Calculated properties

BN (F-43m), Cr on B's site, net spin 4 μB at charge -1 and 5 μB at charge -2 | HISS (remark: such values missed their lab check) | Franck–Condon relaxation energy in charge state -1 after a vertical transition from charge state -2 0.47 eV | Huang–Rhys factor for lattice relaxation after the charge-state change -2 → -1, evaluated in charge state -1 3.8 | ħΩ (charge -1, -1/-2 configuration coordinate) 111 meV | Franck–Condon relaxation energy in charge state -2 after a vertical transition from charge state -1 0.47 eV | Huang–Rhys factor for lattice relaxation after the charge-state change -1 → -2, evaluated in charge state -2 3.8 | ħΩ (charge -2, -1/-2 configuration coordinate) 110 meV
alpha-alumina, mercury atom occupying an aluminum lattice site (HgAl), N↑ − N↓ equivalent to 1 μB at q = +2 and 2 μB at q = +1 | r²SCAN (remark: one charge would lose its carrier to a band; from an extrapolated curve; such values missed their lab check) | Franck–Condon relaxation energy in charge state +2 after a vertical transition from charge state +1 0.65 eV | Huang–Rhys factor for lattice relaxation after the charge-state change +1 → +2, evaluated in charge state +2 11
beta-gallium oxide (C2/m, No. 12), sulfur-vacancy pair (SO–VO), first O site 3-coordinate by Ga, mean 1.91 Å, second O site 3-coordinate by Ga, mean 1.91 Å, spin-only moments 0 μB (charge +2) and 1 μB (charge +1), charge +2 in a higher-lying local minimum | HSE (remark: one charge is never the lowest (negative U); from an extrapolated curve; such values missed their lab check) | Franck–Condon relaxation energy in charge state +1 after a vertical transition from charge state +2 1.84 eV
c-silicon, carbon-fluorine pair (C_{Si}–F_{i}), N↑ − N↓ equivalent to 0 μB at q = +1 and 1 μB at q = 0 | HISS (remark: one charge is never the lowest (negative U); from an extrapolated curve; such values missed their lab check) | Franck–Condon relaxation energy in charge state 0 after a vertical transition from charge state +1 0.11 eV | Huang–Rhys factor for lattice relaxation after the charge-state change +1 → 0, evaluated in charge state 0 4.7
beta-silicon nitride, boron-oxygen pair (BSi–ON), N site type: 3 × Si at mean 1.73 Å, spin polarization 0 μB at q = 0 and 1 μB at q = -1 | HISS (remark: one charge is never the lowest (negative U); from an extrapolated curve; such values missed their lab check) | Franck–Condon relaxation energy in charge state -1 after a vertical transition from charge state 0 0.98 eV | Huang–Rhys factor for lattice relaxation after the charge-state change 0 → -1, evaluated in charge state -1 12
InGaZnO4 (IGZO) (P2/m, No. 10), tin-oxygen pair (Sn_{In}–O_{i}), with an ordered cation distribution, In sublattice site surrounded by 6 O at 2.19 Å on average, net spin moment 1 μB when the charge is 0 and 0 μB when it is -1 | DD-r2SCAN (remark: one charge is never the lowest (negative U); it has rearranged away from the named sites; the pair isn't bound at some charges; such values missed their lab check) | Franck–Condon relaxation energy in charge state 0 after a vertical transition from charge state -1 1.06 eV | Franck–Condon relaxation energy in charge state -1 after a vertical transition from charge state 0 2.11 eV
4H-silicon carbide (P6_3mc, No. 186), silicon-fluorine pair (Si_{C}–F_{i}), at the k site of C, total magnetic moment 0 μ_B for q = +3 and 1 μ_B for q = +2 | HSE (remark: one charge is never the lowest (negative U); from an extrapolated curve; such values missed their lab check) | Franck–Condon relaxation energy in charge state +2 after a vertical transition from charge state +3 1.40 eV | Huang–Rhys factor for lattice relaxation after the charge-state change +3 → +2, evaluated in charge state +2 35
Si2N2O (disilicon dinitride oxide) (Cmc2_1, No. 36), cobalt atom occupying a silicon lattice site (CoSi), N↑ − N↓ equivalent to 5 μB at q = 0 and 4 μB at q = -1 | HSE (remark: such values missed their lab check) | Franck–Condon relaxation energy in charge state 0 after a vertical transition from charge state -1 0.68 eV | Huang–Rhys factor for lattice relaxation after the charge-state change -1 → 0, evaluated in charge state 0 10 | ħΩ (charge 0, 0/-1 configuration coordinate) 51 meV | Franck–Condon relaxation energy in charge state -1 after a vertical transition from charge state 0 0.69 eV | Huang–Rhys factor for lattice relaxation after the charge-state change 0 → -1, evaluated in charge state -1 11 | ħΩ (charge -1, 0/-1 configuration coordinate) 52 meV
A-lanthanum oxide, carbon atom occupying an oxygen lattice site (CO), N↑ − N↓ equivalent to 2 μB at q = +2 and 1 μB at q = +1 | r²SCAN (remark: one charge is never the lowest (negative U); such values missed their lab check) | Franck–Condon relaxation energy in charge state +2 after a vertical transition from charge state +1 0.96 eV | Huang–Rhys factor for lattice relaxation after the charge-state change +1 → +2, evaluated in charge state +2 31 | ħΩ (charge +2, +2/+1 configuration coordinate) 25 meV | Franck–Condon relaxation energy in charge state +1 after a vertical transition from charge state +2 0.96 eV | Huang–Rhys factor for lattice relaxation after the charge-state change +2 → +1, evaluated in charge state +1 32 | ħΩ (charge +1, +2/+1 configuration coordinate) 24 meV
ordered Ga0.875Al0.125As (F-43m, No. 216), nickel atom occupying an aluminum lattice site (NiAl), chemically ordered alloy | r2SCAN with HSE06 band edges (remark: unreliable, as a larger cell changes the relaxation energy greatly; this method missed its lab check on levels) | reorganisation energy λ for electron capture by a centre of charge 0 0.14 eV | average phonon energy for electron capture in charge state 0 21 meV
cubic diamond (carbon), substitutional lithium impurity (LiC), N↑ − N↓ equivalent to 1 μB at q = -2 and 0 μB at q = -3 | DD-r2SCAN (remark: an unsure charge correction; such values missed their lab check) | Franck–Condon relaxation energy in charge state -2 after a vertical transition from charge state -3 0.18 eV | Huang–Rhys factor for lattice relaxation after the charge-state change -3 → -2, evaluated in charge state -2 2.3 | ħΩ (charge -2, -2/-3 configuration coordinate) 78 meV | Franck–Condon relaxation energy in charge state -3 after a vertical transition from charge state -2 0.22 eV | Huang–Rhys factor for lattice relaxation after the charge-state change -2 → -3, evaluated in charge state -3 2.3 | ħΩ (charge -3, -2/-3 configuration coordinate) 94 meV
zinc-blende GaAs (F-43m), Be on Ga's site next to a vacancy of As, net spin 1 μB at charge -1 and 0 μB at charge -2 | HISS (remark: one charge is never the lowest (negative U); the pair isn't bound at some charges; such values missed their lab check) | Franck–Condon relaxation energy in charge state -1 after a vertical transition from charge state -2 0.58 eV | Franck–Condon relaxation energy in charge state -2 after a vertical transition from charge state -1 0.59 eV
monoclinic zirconia, gold atom occupying a zirconium lattice site (AuZr), spin magnetic moments of 1 and 0 μB in charge states -2 and -3, respectively, metastable in charge state -2 | HSE (remark: it has rearranged away from the named sites; such values missed their lab check) | Franck–Condon relaxation energy in charge state -2 after a vertical transition from charge state -3 1.62 eV | Franck–Condon relaxation energy in charge state -3 after a vertical transition from charge state -2 1.71 eV
α-quartz SiO2 (P3221), Al on Si's site next to Zr on Si's site, net spin 2 μB at charge +1 and 1 μB at charge 0, in a metastable form at charge +1 | HSE (remark: the same atoms are lower as another defect; from an extrapolated curve; such values missed their lab check) | Franck–Condon relaxation energy in charge state +1 after a vertical transition from charge state 0 1.01 eV | Huang–Rhys factor for lattice relaxation after the charge-state change 0 → +1, evaluated in charge state +1 30
wurtzite gallium nitride (P6_3mc, No. 186), boron-lithium pair (BGa–LiGa), N↑ − N↓ equivalent to 0 μB at q = 0 and 1 μB at q = -1 | DD-r2SCAN (remark: the same atoms are lower as another defect; a lower electronic state was found; from an extrapolated curve; such values missed their lab check) | Franck–Condon relaxation energy in charge state -1 after a vertical transition from charge state 0 3.42 eV
2H-tungsten disulfide (P6_3/mmc, No. 194), sulfur vacancy (VS), N↑ − N↓ equivalent to 0 μB at q = 0 and 1 μB at q = -1 | HISS (remark: such values missed their lab check) | Franck–Condon relaxation energy in charge state 0 after a vertical transition from charge state -1 0.11 eV | Huang–Rhys factor for lattice relaxation after the charge-state change -1 → 0, evaluated in charge state 0 6.2 | ħΩ (charge 0, 0/-1 configuration coordinate) 17 meV | Franck–Condon relaxation energy in charge state -1 after a vertical transition from charge state 0 0.11 eV | Huang–Rhys factor for lattice relaxation after the charge-state change 0 → -1, evaluated in charge state -1 6.5 | ħΩ (charge -1, 0/-1 configuration coordinate) 17 meV
2H-aluminum nitride, phosphorus atom occupying a nitrogen lattice site (PN), N↑ − N↓ equivalent to 0 μB at q = +4 and 1 μB at q = +3 | r²SCAN (remark: it has rearranged away from the named sites; the same atoms are lower as another defect; an unsure charge correction; one charge would lose its carrier to a band; such values missed their lab check) | Franck–Condon relaxation energy in charge state +3 after a vertical transition from charge state +4 2.64 eV
baddeleyite-type hafnium oxide, lanthanum-zirconium pair (LaHf–ZrHf), N↑ − N↓ equivalent to 3 μB at q = +2 and 2 μB at q = +1 | DD-r2SCAN (remark: from an extrapolated curve; such values missed their lab check) | Franck–Condon relaxation energy in charge state +2 after a vertical transition from charge state +1 1.10 eV | Huang–Rhys factor for lattice relaxation after the charge-state change +1 → +2, evaluated in charge state +2 35
c-indium oxide, tin-vacancy pair (SnIn–VIn), In sites with 6 O ligands, mean bond length 2.18 Å, and 6 O ligands, mean bond length 2.19 Å, net spin moment 2 μB when the charge is +2 and 1 μB when it is +1 | DD-r2SCAN (remark: such values missed their lab check) | Franck–Condon relaxation energy in charge state +2 after a vertical transition from charge state +1 1.05 eV | Huang–Rhys factor for lattice relaxation after the charge-state change +1 → +2, evaluated in charge state +2 33 | ħΩ (charge +2, +2/+1 configuration coordinate) 28 meV | Franck–Condon relaxation energy in charge state +1 after a vertical transition from charge state +2 1.17 eV | Huang–Rhys factor for lattice relaxation after the charge-state change +2 → +1, evaluated in charge state +1 33 | ħΩ (charge +1, +2/+1 configuration coordinate) 31 meV
zinc-blende GaP (F-43m), vacancy of P, net spin 1 μB at charge +2 and 0 μB at charge +1 | HSE (remark: one charge is never the lowest (negative U); from an extrapolated curve; such values missed their lab check) | Franck–Condon relaxation energy in charge state +2 after a vertical transition from charge state +1 0.70 eV | Huang–Rhys factor for lattice relaxation after the charge-state change +1 → +2, evaluated in charge state +2 66
zincite (zinc oxide), antimony atom occupying a zinc lattice site (SbZn), spin magnetic moments of 0 and 1 μB in charge states +3 and +2, respectively, metastable in charge state +2 | HSE (remark: one charge is never the lowest (negative U); such values missed their lab check) | Franck–Condon relaxation energy in charge state +3 after a vertical transition from charge state +2 1.00 eV | Huang–Rhys factor for lattice relaxation after the charge-state change +2 → +3, evaluated in charge state +3 18 | ħΩ (charge +3, +3/+2 configuration coordinate) 52 meV | ħΩ (charge +2, +3/+2 configuration coordinate) 37 meV | free-to-bound emission linewidth at 0 K (hole capture in charge state +2) 0.56 eV
ordered Hf0.5Zr0.5O2 (Pc, No. 7), scandium-vacancy pair (ScHf–VO), O site, CN = 2 Hf + 1 Zr, ⟨d⟩ = 2.11 Å, M = 1 μB (q = -2) and 0 μB (q = -3), metastable geometry for q = -2 | HISS (remark: the pair isn't bound at some charges; such values missed their lab check) | Franck–Condon relaxation energy in charge state -2 after a vertical transition from charge state -3 0.96 eV | Huang–Rhys factor for lattice relaxation after the charge-state change -3 → -2, evaluated in charge state -2 36 | ħΩ (charge -2, -2/-3 configuration coordinate) 20 meV | Franck–Condon relaxation energy in charge state -3 after a vertical transition from charge state -2 0.91 eV | Huang–Rhys factor for lattice relaxation after the charge-state change -2 → -3, evaluated in charge state -3 29 | ħΩ (charge -3, -2/-3 configuration coordinate) 25 meV
rhombohedral lanthanum aluminate, lanthanum vacancy (VLa), N↑ − N↓ equivalent to 1 μB at q = -2 and 0 μB at q = -3 | HSE (remark: from an extrapolated curve; such values missed their lab check) | Franck–Condon relaxation energy in charge state -2 after a vertical transition from charge state -3 1.06 eV | Huang–Rhys factor for lattice relaxation after the charge-state change -3 → -2, evaluated in charge state -2 43
tetragonal strontium titanate (I4/mcm, No. 140), manganese atom occupying a titanium lattice site (MnTi), N↑ − N↓ equivalent to 4 μB at q = -1 and 5 μB at q = -2 | HSE (remark: depends on the cell's size; may include a distortion of the host itself; from an extrapolated curve; such values missed their lab check) | Franck–Condon relaxation energy in charge state -2 after a vertical transition from charge state -1 1.35 eV | Huang–Rhys factor for lattice relaxation after the charge-state change -1 → -2, evaluated in charge state -2 33
B1 magnesium oxide, magnesium vacancy (VMg), N↑ − N↓ equivalent to 4 μB at q = +2 and 3 μB at q = +1 | DD-r2SCAN (remark: the spin is unsure; such values missed their lab check) | Franck–Condon relaxation energy in charge state +2 after a vertical transition from charge state +1 1.34 eV | Huang–Rhys factor for lattice relaxation after the charge-state change +1 → +2, evaluated in charge state +2 21 | ħΩ (charge +2, +2/+1 configuration coordinate) 56 meV | Franck–Condon relaxation energy in charge state +1 after a vertical transition from charge state +2 1.37 eV | Huang–Rhys factor for lattice relaxation after the charge-state change +2 → +1, evaluated in charge state +1 20 | ħΩ (charge +1, +2/+1 configuration coordinate) 62 meV
rutile SnO2 (P42/mnm), Co on Sn's site, net spin 1 μB at charge 0 and 2 μB at charge -1, in a metastable form at charge -1 | HSE (remark: a lower electronic state was found; such values missed their lab check) | Franck–Condon relaxation energy in charge state 0 after a vertical transition from charge state -1 0.86 eV | Huang–Rhys factor for lattice relaxation after the charge-state change -1 → 0, evaluated in charge state 0 16 | ħΩ (charge 0, 0/-1 configuration coordinate) 45 meV | Franck–Condon relaxation energy in charge state -1 after a vertical transition from charge state 0 0.97 eV | Huang–Rhys factor for lattice relaxation after the charge-state change 0 → -1, evaluated in charge state -1 18 | ħΩ (charge -1, 0/-1 configuration coordinate) 46 meV
anatase titanium dioxide, iron atom occupying a titanium lattice site (FeTi), N↑ − N↓ equivalent to 4 μB at q = +2 and 3 μB at q = +1 | HISS (remark: the same atoms are lower as another defect; the spin is unsure; a lower electronic state was found; such values missed their lab check) | Franck–Condon relaxation energy in charge state +2 after a vertical transition from charge state +1 1.28 eV | Huang–Rhys factor for lattice relaxation after the charge-state change +1 → +2, evaluated in charge state +2 28 | ħΩ (charge +2, +2/+1 configuration coordinate) 41 meV | Franck–Condon relaxation energy in charge state +1 after a vertical transition from charge state +2 1.35 eV | Huang–Rhys factor for lattice relaxation after the charge-state change +2 → +1, evaluated in charge state +1 27 | ħΩ (charge +1, +2/+1 configuration coordinate) 46 meV
diamond-cubic Ge (Fd-3m), Ru on Ge's site | r2SCAN with HSE06 band edges (remark: an unsure finite-size correction; unreliable, as a larger cell changes the relaxation energy greatly; this method missed its lab check on levels) | d_FC (hole capture, initial charge state -1) 0.17 eV
zinc blende Ge0.5Si0.5, rhodium atom occupying a silicon lattice site (RhSi) | r2SCAN with HSE06 band edges (remark: unreliable, as a larger cell changes the relaxation energy greatly) | reorganisation energy λ for electron capture by a centre of charge +1 0.14 eV
cubic boron arsenide (F-43m, No. 216), manganese atom occupying a boron lattice site (MnB), N↑ − N↓ equivalent to 4 μB at q = 0 and 5 μB at q = -1 | r²SCAN (remark: such values missed their lab check) | Franck–Condon relaxation energy in charge state 0 after a vertical transition from charge state -1 0.07 eV | Huang–Rhys factor for lattice relaxation after the charge-state change -1 → 0, evaluated in charge state 0 3.2 | ħΩ (charge 0, 0/-1 configuration coordinate) 20 meV | Franck–Condon relaxation energy in charge state -1 after a vertical transition from charge state 0 0.08 eV | Huang–Rhys factor for lattice relaxation after the charge-state change 0 → -1, evaluated in charge state -1 3.7 | ħΩ (charge -1, 0/-1 configuration coordinate) 22 meV